DFT results

With ωB97M-V/C-PCM//B3LYP-D4, we obtain for the aqueous reaction NH2OH + Ge(OH)3(OSiH3) → Ge(OH)3(ONH2) + SiH3(OH) (undissociated molecules at 1 mol/L in pure water, no explicit solvent) (remark: checked against only a few measurements) a Gibbs energy of reaction at 25 °C of 16.1 kJ/mol.